Simulation summary

ferroelectric orthorhombic HfO2, Ta_Hf–La_Hf complex, charge -1, spin 1/2, about C1 symmetry, nucleus: Hf with 7 O at 2.04 to 2.23 Å, 3.5 Å from the atom with the most spin
functional: DD-PBE0 on HSE06 geometries
remark: hardly checked against measurements for such a metal; the electron may be partly the host's own; the isotropic part lacks core polarization
¹⁷⁷Hf Fermi contact hyperfine interaction: 15.3 MHz
¹⁷⁷Hf dipolar HFC A_dip (A∥ = A_iso + 2A_dip): -0.44 MHz